Calculated properties

When tetragonal Zn2SO (space group P4/mmm, #123) is calculated with AM05 (remark: doubtful: the cell and its end members may not have kept one structure), the ΔH_mix relative to ZnO (Fm-3m) and ZnS (Fm-3m) is 255.2 meV/atom.